We ran DFT (r2SCAN) on Ni5PdC2 (C2, #5) and found that its E_f is 0.10 eV per atom.
When TiTaCo3Cu (R3m, #160) is calculated with DFT (r2SCAN), the average DOS within approximately ±0.4 eV of the Fermi level is 1.236 states/eV per atom.
When Cs2TcBr4I2(100) (I4/mmm, #139) (11.7 Å film) is calculated with HISS, the average DOS within approximately ±0.2 eV of the Fermi level is 0.504 states/eV per atom.
When the (110) surface of TiFeCoGa (F-43m) (6.1 Å film) is calculated with DFT (r2SCAN) (remark: doubtful), the avg. NN distance r_NN is 2.447 Å, the film thickness measured between the outermost atomic centers is 4.378 Å and the smallest interatomic separation is 2.434 Å.